{"compound": "2H beta-GaSe", "system": "freestanding sheet, 1-layer-thick film", "method": "MS2", "remark": "doubtful: it includes the strain energy of another functional's geometry", "E_form [eV/atom]": -0.58}
{"compound": "Co3Fe2Ni3", "space_group": "Pmmm", "method": "PBEsol", "E_form [eV/atom]": -0.04}
{"compound": "N-phase NaNbO3", "experimental value": "NaNbO3 (Pbcm): formation enthalpy -1315.9 kJ/mol, or -2.7277 eV/atom (298 K)", "method": "PBEsol", "E_form [eV/atom]": -2.61}
{"compound": "BiTeCl", "space_group": "P63mc", "system": "sheet, 1 layer", "method": "PBE+D3(BJ)", "E_form [eV/atom]": -0.53}
{"compound": "NbSb2Ta", "space_group": "Imm2", "method": "LDA", "E_form [eV/atom]": -0.12}
{"compound": "Al2AsGa3Sb4", "space_group": "Imm2", "method": "PBE", "remark": "doubtful: it includes the strain energy of another functional's geometry", "E_form [eV/atom]": -0.19}
{"compound": "corundum-type Ti2O3", "space_group": "R-3c", "experimental value": "formation enthalpy -1520 kJ/mol (α, 298 K)", "method": "r2SCAN", "remark": "doubtful: it includes the strain energy of another functional's geometry", "E_form [eV/atom]": -3.18}
{"compound": "Hf2Pt2S7Se", "system": "freestanding sheet", "method": "PW91", "remark": "doubtful: it includes the strain energy of another functional's geometry", "E_form [eV/atom]": -0.97}
{"compound": "Sn3SiGe2", "space_group": "Imm2", "method": "optB86b-vdW", "remark": "doubtful: it includes the strain energy of another functional's geometry", "E_form [eV/atom]": 0.11}
{"compound": "Bi4SSe5", "space_group": "C2/m", "method": "r2SCAN+D4", "remark": "doubtful: it includes the strain energy of another functional's geometry", "E_form [eV/atom]": -0.45}
{"compound": "HfZr2SnO8", "space_group": "P-1", "method": "optB88-vdW", "remark": "doubtful: it includes the strain energy of another functional's geometry", "E_form [eV/atom]": -3.29}
{"compound": "ScTaS6", "space_group": "Pm", "system": "sheet, 1 layer", "method": "r2SCAN", "remark": "doubtful: it includes the strain energy of another functional's geometry", "E_form [eV/atom]": -1.12}